Ca2Pt2GaGe3 (Cm) by r2SCAN meta-GGA => DOS at the Fermi level 0.34 per eV per atom